Simulation summary

rev-vdW-DF2 predicts that adsorbed AlH2(CH3) on Al/Ru-terminated RuAl(110) (remark: a bond is so stretched that an adsorbate may be little more than its pieces) has a change in zero-point energy upon adsorption of 0.03 eV, an adsorbate net charge from Bader charge analysis of 0.61 e, an adsorption-induced work function shift Δφ for a surface area of 1.01 nm² per adsorbate of -0.16 eV and an upper end of the adsorbate's harmonic vibrational spectrum of 3021 cm⁻¹.
rev-vdW-DF2 predicts that adsorbed I2 on the Al-terminated ZrAl3(110) slab in the D0₂₃ structure (remark: some starts fell apart, so it may be short-lived) has a change in zero-point energy upon adsorption of 0.01 eV, an adsorbate net charge from Bader charge analysis of -0.92 e, an adsorption-induced work function shift Δφ for a surface area of 1.47 nm² per adsorbate of 1.28 eV and an upper end of the adsorbate's harmonic vibrational spectrum of 120 cm⁻¹.